DFT results

We ran rev-vdW-DF2 on the band of the symmetric Ir-O stretch of O bonded to three Ir (one mode per cell) at the reacting site after the step OH* → O* + H* (earlier: OH is adsorbed alone) on bare Ir(111) (1.0 nm² cell) (remark: the product may have lower forms) and found that its mean length of the stretching bonds is 2.057 Å.
When the band of the O-H stretch of weakly hydrogen-bonded OH bonded to Ga (one mode per cell) at the reacting site before the step O-GaMe2* + H2O → O-GaMe(OH)* + CH4 (earlier: GaMe3 binds at O-H and loses Me as CH4) on OH-terminated amorphous InGaZnO4 (6.9 OH nm⁻²) (1.2 nm² cell) is calculated with DFT-PBEsol (remark: one small patch, and a learned potential made the glass), the mean length of the stretching bonds is 0.985 Å.
When the band of the antisymmetric C-H stretch of CH3 bonded to C (2 modes per cell) at the reacting site after the step O-H* + Hf(MeCp)2Me(OMe) → O-Hf(MeCp)Me(OMe)* + MeCpH on α-cristobalite SiO2(101) with 4.9 single silanols per nm² (1.6 nm² cell) is calculated with r2SCAN+rVV10 (remark: the product may have lower forms), the mean length of the stretching bonds is 1.093 Å and the Cartesian force constant between the bond's two atoms (along the bond) is 29.8 eV/Å².
We ran DFT-PBEsol on the band of the N-C stretch of CH2 bonded to C and N (mixed with the N-C stretch of CH3 bonded to N; one mode per cell) at the reacting site after the step Si-H* + Hf(NEtMe)4 → Si-NEtMe* + HfH(NEtMe)3 on Si(100)-(2×1), with one H on each dimer atom (1.2 nm² cell) (remark: the product may have lower forms) and found that its mean length of the stretching bonds is 1.455 Å.
When the band of the symmetric Hf-O stretch of O bonded to two Al and Hf (mixed with the skeletal bend at Al bonded to six O; bend of OH bonded to two Al and Hf; one mode per cell) at the reacting site before the step O-H* + (O)2HfCl2* → (O)3HfCl* + HCl (earlier: HfCl4 binds at O-H and loses Cl as HCl, then the grafted group loses Cl as HCl to another O-H) on hydroxylated α-Al2O3(0001), with 15.3 bridging OH per nm² (1.4 nm² cell) is calculated with rev-vdW-DF2, the mean length of the stretching bonds is 1.909 Å.
When the band of the antisymmetric Si-N stretch of NH bonded to two Si (one mode per cell) at the reacting site after the step N-H* + HfBr4 → N-HfBr3* + HBr on β-Si3N4(0001) (NH2: 6.0 nm⁻², NH: 6.0 nm⁻²) (1.5 nm² cell) is calculated with DFT-PBEsol (remark: the product may have lower forms), the mean length of the stretching bonds is 1.713 Å.
We ran rev-vdW-DF2 on the band of the N-H stretch of weakly hydrogen-bonded NH bonded to three Ga (one mode per cell) at the reacting site after the step N-H* + SiMe3(NMe2) → N-SiMe3* + HNMe2 on GaN(10-10) passivated with one NH2 group on every outermost Ga and one H atom on every outermost N (1.0 nm² cell) (remark: the product may have lower forms) and found that its mean length of the stretching bonds is 1.032 Å.
We ran DFT-PBEsol on the band of the C-H stretch of CH3 bonded to Si (one mode per cell) at the reacting site after the step SiMe2(NMe2)2 → SiMe2(NMe2)* + NMe2* on clean (-111) surface of HfO2 in the monoclinic phase (1.3 nm² cell) (remark: the product may have lower forms) and found that its mean length of the stretching bonds is 1.105 Å.
We ran r2SCAN+rVV10 on the band of the symmetric Rh-C stretch of CH bonded to two C and Rh (mixed with the skeletal bend at CH bonded to two C and Rh; 2 modes per cell) at the reacting site after the step RuCp2 → Ru(C5H5)* + C5H5* on clean Rh(111) (1.0 nm² cell) (remark: the product may have lower forms) and found that its mean length of the stretching bonds is 2.176 Å, its Cartesian force constant between the bond's two atoms (along the bond) is 3.8 eV/Å² and its share of the named motion in the band is 56 %.
When the band of the In-O stretch of O bonded to In and Mo (2 modes per cell) at the reacting site after the step MoO2Cl2 → MoO2Cl* + Cl* on clean bixbyite In2O3(111) (1.8 nm² cell) is calculated with DFT-PBEsol (remark: other bonds also changed, which the equation doesn't show; the product may have lower forms), the mean length of the stretching bonds is 2.284 Å.
We ran r2SCAN+rVV10 on the band of the Si-H stretch of SiH bonded to four Mo (one mode per cell) at the reacting site before the step SiH2* → SiH* + H* (earlier: SiH4 dissociates at its bond to H, then the fragment gives H to the face) on clean Mo(110) (1.1 nm² cell) and found that its mean length of the stretching bonds is 1.487 Å and its Cartesian force constant between the bond's two atoms (along the bond) is 16.6 eV/Å².
When the band of the symmetric Mo-O stretch of O bonded to Mo (one mode per cell) at the reacting site after the step O-H* + MoO2Cl2 → O-MoO2Cl* + HCl on 4H-SiC(0001) surface with each topmost Si atom terminated by one OH group (1.0 nm² cell) is calculated with rev-vdW-DF2 (remark: an idealized termination; the product may have lower forms), the mean length of the stretching bonds is 1.698 Å.
We ran rev-vdW-DF2 on the band of the C-C stretch of CH bonded to two C and Ru (the lower in wavenumber of 2 such; one mode per cell) at the reacting site after the step RuCp2 → Ru(C5H5)* + C5H5* on bare Al(111) (1.1 nm² cell) (remark: the product may have lower forms) and found that its mean length of the stretching bonds is 1.433 Å.
When the band of the symmetric C-H stretch of CH3 bonded to N (6 modes per cell) at the reacting site after the step Ge-H* + Hf(NMe2)4 → Ge-Hf(NMe2)3* + HNMe2 on Ge(111), with one H on each top Ge atom (1.2 nm² cell) is calculated with DFT-PBEsol (remark: the product may have lower forms), the mean length of the stretching bonds is 1.111 Å.